vacuum-separated ZrO2 (001) slab containing 6 cation planes and constructed from the non-centrosymmetric orthorhombic structure (space group Pca2_1), c as the polar axis, (1×2) cell, adsorbates: 2 OH⁻ (positive face) and 2 H⁺ (negative face), defects per 53 Å² cell: 2 Al_Zr and 1 V_O, dopant site: outermost cation layer at the positive polar face
functional: r2SCAN+rVV10
remark: not checked against measurements; includes a lasting rearrangement of the host; sensitive to the arrangement of H
ΔE_vac(doped) − ΔE_vac(undoped) with ΔE_vac taken as positive minus negative polar face: 0.03 eV